Computed values

m-ZrO2(-111) hydroxylated with 4.5 bridging OH nm⁻², reaction O-H* + HfCp2Me2 → O-Hf(C5H5)Me2* + CpH (HfCp2Me2 = bis(cyclopentadienyl)dimethylhafnium), cell footprint 1.33 nm² / ωB97M-V//r²SCAN+rVV10 (remark: not checked against measurements) / reaction energy (from the separated reactants to the adsorbed products) -1.20 eV / reaction energy (from the separated reactants to the separated products) -0.54 eV / reaction energy (from the separated reactants to the separated products, with the surface annealed) -0.73 eV / desorption energy of the gaseous product 0.66 eV
amorphous TiO2 film surface with an areal OH density of 4.1/nm², reaction O-H* + Ti(NMe2)4 → O-Ti(NMe2)3* + HNMe2 (Ti(NMe2)4 = tetrakis(dimethylamido)titanium) at a full inhibitor layer of acetic acid (bound by AcOH + OH* → C2H3O2* + H2O; 4.1 per nm²), less one molecule per cell,, cell footprint 1.46 nm² / HSE06-D3(BJ)//r²SCAN+rVV10 (remark: not checked against measurements; one patch of a glass that a learned potential made) / reaction energy (from the separated reactants to the adsorbed products) -2.31 eV / reaction energy (from the separated reactants to the separated products) -1.85 eV
surface reaction CH3C(CH)OH_ads → CH2C(CH)OH_ads + H_ads on single-crystal Cu(111) / RPBE//rev-vdW-DF2 (remark: not checked against measurements) / reaction energy (each species adsorbed separately) 1.00 eV
the reaction Ru(cymene)(chd)* → Ru(cyclo[C(C(CH3)2)CHCHC(CH3)CHCH])(chd)* + H* on Ru(10-11), chd: 1,3-cyclohexadiene, cymene: p-cymene / r²SCAN+rVV10//rev-vdW-DF2 (remark: this method puts whole depositions too far uphill) / reaction energy (each species adsorbed separately) -3.44 eV
CH* → C* + H* on Pt(111) / rev-vdW-DF2 (remark: not checked against measurements) / reaction energy (each species adsorbed separately) 0.46 eV
cyclo[CH2CH2CH2CH2CH2CH2]* → cyclo[CH2CH2CH2CH2CH2CH]* + H* on Mo(321) / rev-vdW-DF2 (remark: not checked against measurements) / reaction energy (each species adsorbed separately) -0.77 eV
surface reaction O3_ads → O2_ads + O_ads on single-crystal Ni(111) / rev-vdW-DF2 (remark: not checked against measurements; a stray imaginary mode, so a lower structure may lie near) / reaction energy (each species adsorbed separately) -2.51 eV
amorphous HfO2 film surface with an areal OH density of 6.7/nm², reaction butanal → butanal* (bound by its C and its O), cell footprint 1.19 nm² / optB88-vdW//r²SCAN+rVV10 (remark: not checked against measurements; one patch of a glass that a learned potential made) / reaction energy (from the separated reactants to the adsorbed products) -0.81 eV
conversion of adsorbed Al(CH3)3Cl and adsorbed RuCl(CO)3 into adsorbed Ru(CH3)Cl(CO)3 and adsorbed Al(CH3)2Cl on Al-terminated RuAl(100) / r²SCAN+rVV10//rev-vdW-DF2 (remark: this method puts whole depositions too far uphill; an adsorbate has partly split) / reaction energy (each species adsorbed separately) 0.80 eV
the reaction NbBr2* + H* → NbBr* + HBr* on Si-terminated NbSi2(10-12) / RPBE//rev-vdW-DF2 (remark: this method puts whole depositions too far uphill; the surface itself rearranges) / reaction energy (each species adsorbed separately) 0.95 eV
model SiOCH: methylated a-SiO2, 2.8 Si-CH3 nm⁻², 1.4 OH nm⁻², reaction [C4H6O2]H* + RuO4 → [C4H6O2]ORuO2(OH)* at a full inhibitor layer of butanoic acid (bound by nPrCOOH + OH* → C4H7O2* + H2O; 0.7 per nm²), cell footprint 1.45 nm² / HSE06-D3(BJ)//r²SCAN+rVV10 (remark: not checked against measurements; one patch of a glass that a learned potential made; the slab may have a lower form) / reaction energy (from the separated reactants to the adsorbed products) -1.80 eV
surface reaction CCHCH(C)O_ads → CCHCHC_ads + O_ads on single-crystal Ir(211) / rev-vdW-DF2 (remark: not checked against measurements) / reaction energy (each species adsorbed separately) -1.03 eV